According to r²SCAN+U+rVV10, (NH₄)₂Cu(PO₃F)₂·2H₂O (space group C2/m, monoclinic) has an average Bader charge of N of -1.17 e, an average Bader charge of H of 0.54 e, an average Bader charge of Cu of 1.36 e, an average Bader charge of P of 3.88 e, an average Bader charge of O of -1.45 e and an average Bader charge of F of -0.85 e.
According to r2SCAN, ScMnCu₄In₂ (space group P4/mmm, tetragonal) has a saturation magnetization of 0.38 T and a spin polarisation at the Fermi level of -19 %.
According to r2SCAN, Y₂MgCu (space group P4/mmm, tetragonal) (remark: metallic, and in good metals electrons carry most of the heat) has a Pugh ratio (K/G) of 1.87, a longitudinal acoustic velocity of 4.50 km/s, a transverse acoustic velocity of 2.51 km/s, a Debye-averaged speed of sound of 2.80 km/s, a θ_Debye of 287 K and a minimum lattice thermal conductivity κ_min of 0.63 W/(m·K).
At the r2SCAN level, PtAg₆Au₅ (space group C2/m, monoclinic) shows a ΔE_f of -0.1 eV per atom.